Computed values

Si8TaW3 (Pmmm, orthorhombic) by DFT-PBEsol => resistivity ρ at 300 K 20.8 μΩ cm